Computed values

At the PBEsol level, monoclinic Al3 In4 P6 Sb1 (No. 8) ([001], [010] shear strain component = +3%) shows a computed bandgap of 0.96 eV.